First-principles data

Si–O bond cleavage in SiF3-OSiH3 (SiO2 cluster model) by two HF molecules in aqueous solution, associative mechanism, 3 additional explicit waters, preformed etchant complex at 1 mol/L | PBE0-D3(BJ)/SMD//B3LYP-D4 (remark: this method missed its lab check) | Gibbs energy ΔG of the post-reactive complex relative to the reactants at infinite separation (25 °C): 3.9 kJ/mol
Ru(10-11) with adsorbed C2H6 | rev-vdW-DF2 (remark: this method missed its lab check on binding energies) | harmonic Gibbs free energy of adsorption at 10 Pa and 200 °C: 0.64 eV | harmonic Gibbs free energy of adsorption at 10 Pa and 300 °C: 0.84 eV | harmonic Gibbs free energy of adsorption at 10 Pa and 400 °C: 1.04 eV
quartz-type GeO2, P substitutional on Ge (PGe), charge +1, atom: Ge with 4 O at 1.73 to 1.82 Å, 3.1 Å from the defect | DFT-r2SCAN | ground-state partial charge on germanium from Bader analysis: 2.54 e | Δq_Bader(Ge) relative to the pristine bulk: 0.02 e
amorphous gallium-zinc oxide (2:1 Ga:Zn), Ga atom (neighbours O at 1.86, 1.97, 1.99 and 1.99 Å; H at 1.62 Å; nearest metal Ga at 2.69 Å; 1.62 Å from the defect) at an O vacancy holding one H (charge -1; as H on metal; the missing O was bonded to 3 Ga; nearest metals Ga at 1.8 Å, Ga at 2.4 Å, Ga at 2.5 Å, Ga at 2.6 Å and Zn at 3.0 Å) | HSE06 on r2SCAN geometries (remark: such values missed their lab check; a learned potential made the glass; metals trap two of the electrons, and in HSE06 such forms are almost never as stable as charge +1; the sign means little, as η is near 1) | C_Q (e²qQ/h) of ⁷¹Ga: 12.7 MHz | quadrupolar asymmetry parameter η_Q: 0.99
MeSO3H adsorbed on bare θ-TaN(0001), ending in Ta, molecular adsorption, coverage 1.12 nm⁻² | r2SCAN+rVV10 (remark: this method missed its lab check; the surface is metastable, as it has a lower form; at best metastable, as a reacted form is lower in r2SCAN+rVV10) | adsorption energy, negative when adsorption is favourable: -1.35 eV
alpha-Al2O3 (R-3c, #167), complex formed by a H interstitial defect and a Si substitutional on Al (H_i–Si_Al), charge +1, spin 1/2, about C1 symmetry, nucleus: O with 4 Al at 1.84 to 1.98 Å and 1 H at 2.03 Å, 2.03 Å from the atom with the most spin | r2SCAN on HSE06 geometries (remark: this charge is never the stable one; in a test radical the isotropic part was over 25% off the all-electron value) | ¹⁷O Fermi contact term: -40.8 MHz | b(¹⁷O) in A∥ = a + 2b: -9.35 MHz
the reaction CF3CO* → CF3* + CO* on Rh(111) precovered with 4.0 I per nm², 1.01 nm² cell | r2SCAN+rVV10//rev-vdW-DF2 (remark: the same calculation in rev-vdW-DF2 missed its lab check on clean surfaces' barriers; the slab's lower magnetic state isn't used) | barrier height from the adsorbed reactant to the transition state: 1.49 eV | E_TS − E(separately adsorbed products): 2.45 eV | change in transition-state energy from the clean surface, with both energies relative to the gas: 0.28 eV
gas-phase reaction Pt(CO)2 → Pt(CO) + CO | a collision-limit estimate on ωB97M(2)//PBE0-D3(BJ) (remark: not checked against measurements) | upper bound on log10(k∞/s⁻¹) at 200 °C: -5.3 | upper bound on log10(k∞/s⁻¹) at 300 °C: -1.4 | upper bound on log10(k∞/s⁻¹) at 400 °C: 1.3
Be17Ta2 (R-3m, #166), r2SCAN-optimized geometry | PBEsol + Boltzmann transport with a constant relaxation time (remark: the same calculation in r2SCAN missed its lab check on Hall coefficients for a constant mean free path) | low-field Hall coefficient R_0 for H ∥ a at T = 295 K: 5.06 ×10⁻¹⁰ m³/C | normal Hall coefficient at 295 K in a weak magnetic field parallel to c (negative for n-type conduction): 0.966 ×10⁻¹⁰ m³/C | low-field ordinary Hall constant at 295 K, averaged over field directions (positive if hole-like): 3.70 ×10⁻¹⁰ m³/C
trimethylsilylated α-cristobalite SiO2(101) with 2.4 OSiMe3 and 2.4 OH per nm², etch step (*O)Si(CH3)3 + SF4(g) → (*O)SiF(CH3)2 + CH3(SF3)(g) (SF4 replacing CH3), 1.63 nm² surface cell | ωB97M-V//r2SCAN+rVV10 with a CCSD(T) cluster correction (remark: not checked against measurements) | initial-state adsorption energy E_ads (negative values indicate binding): -0.34 eV | reaction energy from the separated reactants to the separated products: -2.03 eV | ΔE_rxn (separated reactants → adsorbed products, before desorption): -2.64 eV
adlayer of Me-amd on Si-terminated CoSi2(111), 1.49 nm² cell, Me-amd: N,N'-dimethylacetamidinate | r2SCAN+rVV10//rev-vdW-DF2 (remark: not checked against measurements; the surface itself rearranges; the thin slab's top layer has slid) | adsorbate formation energy, averaged over all adsorbates at 4.0/nm², with respect to CH4(g), NH3(g) and H2(g): 4.04 eV
beta-Si3N4, Os substitutional on Si (OsSi), total magnetic moment 0 μB for q = -2 and 1 μB for q = -3 | HISS (remark: one charge is never the lowest (negative U); the spin is unsure; such values missed their lab check) | vertical emission energy for radiative capture of an electron by the defect in charge state -2: 0.98 eV | vertical electron photoionization energy of the defect in charge state -3: 3.31 eV | vertical PL energy, valence band hole captured by the defect at q = -3: 3.31 eV | vertical absorption energy for exciting a valence band electron to the defect at charge -2: 5.64 eV